* Ga2 In4 P5 Sb1 (C2, monoclinic): r²SCAN electron effective mass 0.07 m_e